Computed values

When Pb at the Zn position in cubic zinc monoselenide is calculated with r2SCAN, the lead Bader net charge at a total defect charge of +2 is 1.03 e, the lead Bader net charge at a total defect charge of +1 is 0.94 e and the lead Bader net charge at a total defect charge of 0 is 0.88 e.

When Pb at the Mo position in 2H-molybdenum(IV) telluride in P6_3/mmc is calculated with r2SCAN+rVV10, the lead Bader net charge at a total defect charge of +1 is 0.65 e, the lead Bader net charge at a total defect charge of 0 is 0.65 e, the lead Bader net charge at a total defect charge of -1 is 0.64 e and the lead Bader net charge at a total defect charge of -2 is 0.59 e.

When Pb at the Al position in rhombohedral lanthanum aluminium oxide in R-3c is calculated with r2SCAN, the lead Bader net charge at a total defect charge of +1 is 2.25 e and the lead Bader net charge at a total defect charge of -1 is 1.33 e.